First-principles data

According to PBEsol+D3, In₂HgS₄ (I-4) has a mh* (harmonic average over directions) of 0.292 m0, a Hill-averaged shear modulus GH of 17.15 GPa, an aggregate Young's modulus Y (VRH) of 44.86 GPa, an elastic tensor component C11 of 49.93 GPa and an elastic tensor component C12 of 32.53 GPa.

At the DFT-r2SCAN level, Zn₂SnPbTe₄ (P3m1) shows a mean atomic volume of 36.1 Å³/atom.

At the DFT-HSE06 level, Bi₂Se₃ (P31c) ((10-10) biaxial strain, ε = +2%) (remark: doubtful) shows a mh* (harmonic average over directions) of 0.607 m0. In the lab, unstrained Bi2Se3 (R-3m) shows a hole mass of 0.12 m_e.

At the B3LYP level, Be₂Hg₂MgTe₅ (I-4m2) shows a calculated minimum direct band gap of 2.001 eV.

At the DFT-r2SCAN level, Sn4Ge3Si3 (Imm2) shows a calculated Eg of 0.00 eV.

According to DFT-PBEsol, Ba2SnGeO6 (P4/mmm) (+2.4% biaxial strain in the (001) plane, other dimensions held) has an electronic density of states near the Fermi level (within about 0.2 eV) of 0.206 states/eV per atom, an E_strained − E_unstrained of 15.56 meV per atom and an average in-plane stress (tensile positive) of 7.740 GPa.

At the DFT-r2SCAN level, HfZr3Sb2P2 (P3m1) (-0.5% biaxial strain in the (10-10) plane) shows a c of 13.19 Å, a theoretical density of 7.489 g/cm3, an average nearest-neighbour interatomic distance of 2.678 Å, a minimum first-shell distance around P of 2.574 Å, a maximum distance from P to its first-shell neighbors of 2.614 Å and a strain along the (10-10) plane normal of 0.452 %.

At the WC level, NbCdO₃ (R-3m) (with the lattice vectors of CuNbO₃) (remark: doubtful: a control may not isolate what it is meant to, or may not be quite as described) shows a calculated Eg of 0.00 eV.

According to DD-r²SCANH, 2H-AlCuO₂ (P6₃/mmc) (uniaxial strain ε = +1.6% along [11-20]) has a calculated minimum direct band gap of 4.299 eV.

According to DFT-r2SCAN, AlGa₂B₂P₅ (R3m) has an average electron effective mass of 0.43 m0.

At the DFT-r2SCAN level, AuAg₇Ca₂P₄ (Pm) ((001) biaxial strain, ε = +2.4%) shows an a of 8.071 Å, a b of 4.260 Å, a c of 7.803 Å, a theoretical density of 7.155 g/cm3, an average nearest-neighbour interatomic distance of 2.603 Å and a minimum first-shell distance around P of 2.450 Å.

According to DFT-PBEsol, AlCo₃Ti₂ (P4/mmm) ((001) biaxial strain, ε = -1.5%) has a strain along the (001) plane normal of 1.623 %.

According to PET-MAD-S 1.6 (machine-learned potential), Ag₂Cs₄PAs (Amm2) ((100) biaxial strain, ε = +0.8%) has an E_strained − E_unstrained of 0.489 meV per atom and an average in-plane stress (tensile positive) of 0.262 GPa.

According to DFT-PBEsol, YbFCl (P4/nmm) has a threshold energy for strong absorption (10 per micrometer) of 7.036 eV, an optical reflectivity at a wavelength of 589 nm of 9.737 %, a refractive index at 589 nm of 1.907, an extinction coefficient κ (λ = 589 nm) of 0.000, a refractive index at 193 nm of 2.361 and an extinction coefficient κ (λ = 193 nm) of 0.013.

At the DFT-PBEsol level, NiMoF6 (R-3) (+2.4% uniaxial strain along [0001]) shows a mean atomic volume of 12.7 Å³/atom.

According to HSE06+D3(BJ), C8H8N2O2 (C2/c) (at 3 GPa) has a calculated minimum direct band gap of 3.561 eV.